Computed values

Task: estimate the HSE06 hybrid DFT result for Ga2Zr (space group #191) (under +3% shear between [0001] and [11-20]).
Answer: frequency of the lowest Γ-point optical mode (negative values denote imaginary frequencies) 12.24 cm⁻¹

Q: What does PET-MAD-S 1.6 (machine-learned potential) give for InPd5 (space group #155)?
A: The frequency of the lowest Γ-point optical mode (negative values denote imaginary frequencies) is 72.21 cm⁻¹.